compound, symmetry, system, method, result
tetragonal TiCoBiLa₂N₃, P4/nmm, -, DFT-PBEsol, average volume per atom 16.4 Å³/atom
BaCa2MnPHF4, R3m, -, DFT-r2SCAN, mass density 3.82 g/cc; energy relative to the most stable decomposition products 105 meV per atom; atomization energy per atom 4.67 eV/atom
tetragonal Fe₃Sc₂Si₃, P4/nmm, -, DFT-r2SCAN, mass density 4.75 g/cc; energy relative to the most stable decomposition products 21 meV per atom; atomization energy per atom 5.07 eV/atom; electronic density of states at the Fermi level N(EF) 0.45 per eV per atom
Al2BiSb, P-4m2, -, r2SCAN+rVV10, calculated Eg 1.05 eV
monoclinic Zn₃Mn₂Sb₄, Cm, -, r2SCAN+rVV10, average volume per atom 22.9 Å³/atom
tetragonal PtNi₄Co₃, P4/mmm, -, DFT (LDA), ΔEf 0.00 eV/atom
Al2Sn3N4, P3m1, -, r2SCAN+rVV10, average volume per atom 14.5 Å³/atom
tetragonal Ni₂VMg₂Li, I4₁/amd, -, DFT-r2SCAN, ΔEf -0.09 eV/atom
orthorhombic Sc₃SrAs₃, Pnma, -, DFT-r2SCAN, ΔEf -1.23 eV/atom
trigonal Sb₄As₂Te₃, P3̄m1, -, r2SCAN+rVV10, mass density 6.37 g/cc; energy relative to the most stable decomposition products 13 meV per atom; atomization energy per atom 2.82 eV/atom; electronic density of states at the Fermi level N(EF) 0.05 per eV per atom
orthorhombic MnNiO₃, Pnnm, -, DFT-HSE06, average altermagnetic spin splitting (HSE06) 0.052 eV
triclinic Zn₃TeSe₂O₄, P1, -, r2SCAN+rVV10, "calculated smallest direct band-gap energy Eg,dir 0.56 eV"
monoclinic ZrInMgN₃, P2/c, -, DFT-r2SCAN, mass density 6.37 g/cc; energy relative to the most stable decomposition products 69 meV per atom; atomization energy per atom 5.06 eV/atom
trigonal V₂Si₃C₃H₂S₄, P3m1, -, DFT-r2SCAN, calculated Eg 0.00 eV
trigonal MnNi₂O₆, P3̄1m, -, r2SCAN+U+rVV10, total magnetic moment per atom 0.33 μB/atom
CsScGeSe4, I-4, "gap: G0W0, wavelength: 589, thickness: 500", G0W0@r2SCAN, "calculated Eg (G0W0, target gap for shifting the spectrum) 3.87 eV"